crystal; space group; case; functional; remark; result
Al-doped, O-deficient tetragonal HfO2 (P42/nmc) with Al on 6.25% of cation sites and compensating vacancies on 1.56% of O sites; -; clamped to the polar phase's (001) plane at +1% biaxial strain, in its own lowest orientation, one quasi-random Hf30Al2O63 cell; DFT-r2SCAN; "not checked against measurements; the tetragonal cell is distorted, and is tetragonal only on average"; "shortest cell edge in the pseudocubic setting 5.036 Å; pseudocubic lattice parameter bpc, with apc ≤ bpc ≤ cpc 5.060 Å; long-axis lattice parameter of the pseudocubic cell 5.296 Å"
methyl-functionalized amorphous SiO2 (model of SiOCH) with 2.8 Si-CH3/nm² and 1.4 OH/nm²; -; reaction OH* + imidazole → N2C3H3* + H2O, 1.45 nm² cell; r²SCAN+rVV10; "this method missed its lab check on barriers; one patch of a glass that a learned potential made; the slab may have a lower form"; "activation energy Ea referenced to the adsorbed state 2.40 eV; transition-state energy relative to the separated reactants 1.32 eV"
diamond cubic Si; Fd-3m; interstitial Mn, charge 0, spin 3/2, about C3v symmetry; DFT-HSE06; -; "total manganese spin population 3.58 electrons; total silicon spin population -0.58 electrons"
amorphous In-Ga-Zn oxide (In:Ga:Zn = 1:2:1); -; "Ga atom (with a share of the trapped electrons; neighbours O at 1.83, 1.92 and 2.01 Å; nearest metal Ga at 2.55 Å; 2.94 Å from the defect) at interstitial H (charge -1; as a hydroxyl; nearest metals Ga at 2.5 Å, Ga at 2.6 Å, Ga at 2.9 Å, Ga at 3.0 Å and Zn at 3.2 Å)"; DFT-r2SCAN; "such values missed their lab check; a learned potential made the glass; metals trap two of the electrons, and in HSE06 such forms are almost never as stable as charge +1"; "gallium-71 quadrupolar coupling C_Q -26.0 MHz; electric-field-gradient (EFG) asymmetry η 0.56"
interstitial H in amorphous In-Ga-Zn oxide (In:Ga:Zn = 4:2:3); -; 168-atom sample no. 1, Fermi level at the conduction band minimum, against ½H2; HISS; "a learned potential made the glass; not checked against measurements"; "formation energy at the most stable site in charge state +1 -0.96 eV; formation energy at the most stable site in charge state -1 (hydride only at charge -1) 0.61 eV; formation energy of a hydroxyl with two nearby trapped electrons at the most stable site in charge state -1 0.60 eV"
a shorted capacitor of wurtzite GaN (0001) between Ti-ended TiN(111) electrodes; -; 8 cation planes thick, rock-salt TiN strained to fit the film, abrupt single-domain model; LDA on r²SCAN+rVV10 geometries; "not checked against measurements; the electrode is strained by up to 6.6%; carriers spilled into the film in r2SCAN+rVV10, so barriers and fields reflect a pinned band edge, not the interface"; Ez in the film (+z along the out-of-plane polarization) 3.2 MV/cm
oxygen interstitial (O_i) in low-density amorphous InGaZnO4, density 5.24 g/cc; -; charge -2, as an oxide ion, with O bonded to Ga at 1.83 Å, Ga at 1.93 Å, Ga at 2.00 Å, In at 2.33 Å; DFT-r2SCAN; a learned potential made the glass; "highest harmonic vibrational frequency of the defect atoms (host fixed) 669 cm-1; QTAIM charge of that O atom -1.33 e"
4H-SiC; P63mc; Co_i center; DD-RSH-CAM; "a lower state may be missing; this method missed its lab check on levels"; luminescence band width at 300 K for capture of an electron by the defect with charge +2 0.48 eV
bare Ru(0001) slab; -; "surface Ru atom (bonded to 9 Ru, and to I of the adsorbate; level with the adsorbate-free surface's top heavy atom) beside intact adsorbed HI, coverage 0.99 per nm²"; RPBE ΔSCF on r²SCAN+rVV10 geometries; "its lab check passed, but had no case like this; at best metastable, as a reacted form is lower"; "Ru 3d5/2 core-level binding energy relative to EF (calibrated against one experimental peak) 279.71 eV; Ru 3d5/2 BE shift from the substrate signal -0.29 eV"
C; Fd-3m; under a constant hydrostatic pressure of 4 GPa, in tension along [111], other stresses relaxed, stress and strain counted from the hydrostatic state; DFT-r2SCAN; -; "strain enthalpy at 13.2% tensile strain 268.5 meV/atom; strain enthalpy at 13.8% tensile strain 285.2 meV/atom; strain enthalpy at 14.4% tensile strain 304.1 meV/atom; strain enthalpy at 15% tensile strain 322.6 meV/atom"
H3PO4-assisted hydrolysis of the Si–O bond in the SiO2 cluster model Si(OSiH3)3-OSiH3 in aqueous solution; -; 3 further explicit waters, etchant at 1 mol/L, direct path with no adduct; LC-ωPBE-D3(BJ)/SMD//B3LYP-D4; this method missed its lab check; "Gibbs free energy of activation ΔG‡ at 25 °C for the greatest climb from the reactants or any previously reached minimum 87.7 kJ/mol; log10 of the per-bond transition state theory rate in s⁻¹ at 25 °C in 1 M etchant -2.6"
Zn(C2H5)2 + HI → Zn(C2H5)I + C2H6 (gas-phase protonolysis); -; -; CCSD(T)//ωB97X-D3(BJ); -; ΔHr(T = 298 K) -183.3 kJ/mol
reaction Al(dmap)I2* → AlI2* + dmap* on Al-terminated θ-CuAl2(001); -; dmap: 1-dimethylamino-2-propoxide; rev-vdW-DF2; "this method missed its lab check; DFT didn't follow the whole path"; "barrier height from the adsorbed reactant to the transition state 1.19 eV; saddle-point energy with respect to the gaseous reactant -0.97 eV"
T-phase (P42/nmc) HfO2 (101) film with 5 layers of metal ions and vacuum on both sides; -; indexed on a 3.6 × 3.6 × 5.2 Å cell, 1×2 cell, bare; LDA on r²SCAN+rVV10 geometries; "not checked against measurements; it may have no barrier to the lower form; only metastable"; "γ_surf (mean of both faces) 1.46 J/m2; relative energy with the bulk monoclinic (P21/c) phase set to zero 522.5 meV per cation; absolute value of the vacuum-level discontinuity across the film 0.01 eV"
bare Cu(111); -; reaction SiMe3(NMe2) → SiMe3* + NMe2* (SiMe3(NMe2) = (dimethylamino)trimethylsilane), 0.88 nm² cell; rev-vdW-DF2//r²SCAN+rVV10; not checked against measurements; E(adsorbed products) − E(separated reactants) -0.03 eV
the aqueous cleavage of the Ge-O bond of GeH2(SiH3)-OH (a cluster model of SiGe) by HF with H3O⁺; -; 3 further explicit waters, etchant at 1 mol/L, its parts already together, associative path; r²SCAN-D4/SMD//B3LYP-D4; this method missed its lab check; "reactant-complex free energy at 25 °C, referenced to the free reactants 14.2 kJ/mol; ΔG(separated reactants → intermediate adduct) at 25 °C 9.7 kJ/mol; ΔG of the product complex vs. separated reactants (25 °C) 5.3 kJ/mol"
MgO; -; F_O center, charge +1, no free-carrier scattering; HSE06 (partly with r²SCAN force constants) + T-matrix and Boltzmann transport; "the same calculation in r2SCAN missed its lab check on dopants that give free carriers; the defect's scattering is probably a little low"; "phonon thermal conductivity at 300 K and a defect density of 1 × 10¹⁷ cm⁻³ 54.9 W m⁻¹ K⁻¹; lattice component of the thermal conductivity at 300 K with 1 × 10¹⁸ defects per cm³ 54.8 W m⁻¹ K⁻¹; κ_lat(300 K) at a defect concentration of 1×10¹⁹ cm⁻³ 54.2 W m⁻¹ K⁻¹; lattice contribution to the thermal conductivity at 300 K with 1 × 10²⁰ defects per cm³ 50.0 W m⁻¹ K⁻¹; κ_lat(300 K) at a defect concentration of 1×10²¹ cm⁻³ 35.2 W m⁻¹ K⁻¹"
B at the Σ7 (321)[-111] symmetric tilt grain boundary in fcc Rh; -; one solute atom per 0.81 nm²; DFT-r2SCAN; "only its sign was checked against measurements; the host has moments that may be an artifact"; "Rice-Wang change in cleavage work per impurity atom (negative when embrittling), impurity at its minimum-energy site on either cleaved surface 0.13 eV; change in work of separation per unit area (solute at its most stable site on either fracture surface) 0.03 J/m2"
Mn(CO) + I⁻ channel of DEA to gaseous MnI(CO); -; -; ωB97M-V//ωB97X-D3(BJ); "not checked against measurements; a ligand is only loosely held, with no true bond"; thermochemical reaction threshold ΔE(0 K) -0.32 eV
1-dimethylamino-2-methyl-2-propanol adsorbed on hydroxylated α-Al2O3(0001), with 15.3 bridging OH per nm²; -; coverage 0.73 per nm², intact; rev-vdW-DF2//r²SCAN+rVV10; not checked against measurements; ΔE_ads (negative means binding) -1.01 eV
interstitial Cu atom in a-SiOₓ (x = 1.5); -; mean over cells' lowest sites; DFT-r2SCAN; "not checked against measurements; the glass is a bond-switching model"; "(+/0) donor level above the valence band 1.61 eV; (0/-) acceptor level above the valence band 2.07 eV"
Si–N bond cleavage by aqueous OH⁻ in the silicon nitride cluster model Si(NH2)3-NH2; -; 3 further explicit waters, etchant at 1 mol/L, associative path; ωB97M-V/SMD//B3LYP-D4; this method missed its lab check; electronic energy change from the isolated reactants to the product complex -100.5 kJ/mol
the gas-phase dissociation RuI2 → RuI + I; -; -; PBE0-D3(BJ)//ωB97X-D3(BJ); "not checked against measurements; includes a large, rough spin-orbit shift"; D_0 2.84 eV
quartz-type GeO2; -; Si_i center; DD-RSH-CAM; "a lower state may be missing; the host's gap may be too wide; the guest may have taken a host atom's site; this method missed its lab check"; "(4+/2+) transition level above the valence band 3.45 eV; (4+/2+) transition level below the conduction band 5.21 eV"
one In atom on free-standing monolayer 1H-WSe2 with a vacancy of one W and three of its Se neighbours (cut from the upper face); -; -; r²SCAN+rVV10; "not checked against measurements; leaving the opening costs more"; "through-layer migration barrier for an atom landing on the upper face, relative to its landing site 0.50 eV; activation energy for passing through the sheet from below, starting from the landing site 0.42 eV; activation energy for penetration of the sheet from its lowest-energy site 0.56 eV"
complex of added F and an As dangling bond (back bonds to two Ga and one In) in the vicinity of the Al2O3–In0.5Ga0.5As(110) interface; -; 1.0 Å into the In0.5Ga0.5As from interface 2, the lower (110) face of In0.5Ga0.5As against Al2O3; DFT-HSE06; "one site in one model; shallow levels aren't counted; a lower structure may be missing; the passivant also bonds to other atoms; the passivant doesn't stay bonded at the defect; the defect moves or rebonds away from this site"; "q(EF = E_VBM), In0.5Ga0.5As 0.00 e; q(EF = E_CBM), In0.5Ga0.5As -2 e"
solid Cu(C7H11N2)(C5H12Si) (C7H11N2 has SMILES CC([NH-])=CC1=NCCC1, C5H12Si has SMILES C=C[Si](C)(C)C); -; molecular crystal, space group P21/c, 4 formula units per primitive cell; PBE0-D4//rev-vdW-DF2; "the same calculation in rev-vdW-DF2 missed its lab check on differences between like compounds; melting and decomposition are ignored; this method overstates metal-organics' vapor pressures, on average over tenfold"; "log10 VP (Pa, 25 °C) -0.1; log10 VP (Pa, 50 °C) 1.3; log10 VP (Pa, 100 °C) 3.4; log10 VP (Pa, 150 °C) 5.1; temperature at which the vapour pressure of the solid reaches 1 Torr 341 K"
formation of [Bi(NH3)3(H2O)3]³⁺ from [Bi(NH3)2(H2O)6]³⁺ and NH3 in aqueous solution with release of 3 H2O; -; -; LC-ωPBE-D3(BJ)/SMD//B3LYP-D4 with no outer waters; "the same calculation in ωB97M-V/SMD missed its lab check; the method's mean absolute error on like measurements is 8.8 log units"; log10 of the stability constant at 25 °C 7.6
the gas-phase dissociation RuOI⁺ → RuI⁺ + O; -; -; ωB97M-V//ωB97X-D3(BJ); "not checked against measurements; a ground state's spin is unsure; spin-contaminated"; E_diss at 0 K 3.46 eV
hydrogen interstitial defect in amorphous In-Ga-Zn oxide of metal composition In:Ga:Zn = 2:2:1; -; 168-atom sample no. 7, Fermi level at the conduction band minimum, against ½H2; DFT-HSE06; "a learned potential made the glass; not checked against measurements"; "formation energy at the most stable site in charge state +1 -1.01 eV; formation energy at the most stable site in charge state -1 (hydride only at charge -1) 0.73 eV"
N on O's site in amorphous In-Ga oxide (In:Ga = 3:1); -; at an O site originally bonded to Ga at 2.01 Å, In at 2.07 Å, In at 2.08 Å, In at 2.28 Å; DD-PBE0; "a learned potential made the glass; not checked against measurements, and a related check on crystals missed; a single hole may be bound too weakly; one site in one model"; effective correlation energy U -0.60 eV
gas-phase reaction Sc(acac)3 → Sc(acac)2(CH3) + CH3C(O)CHCO; -; acac: acetylacetonate; r²SCAN+rVV10//PBE0-D3(BJ); not checked against measurements; ΔHr(T = 298 K) 354.0 kJ/mol